formula & symmetry & theory & mean phonon frequency (Na) [cm-1] & mean phonon frequency (Ge) [cm-1] & mean phonon frequency (P) [cm-1] \\
\hline
Na$_{5}$GeP$_{3}$ & #14 & DFT (r2SCAN) & 152 & 178 & 219 \\